Computed values

compound  theory  remark  activation energy for migration of interstitial F along [1̄11] [eV]  activation energy for migration of interstitial F along [14̄5] [eV]
F diffusion along the Σ7 (321)[-111] symmetric tilt grain boundary in bcc W  RPBE  the same calculation in r2SCAN missed its lab check  0.37  3.08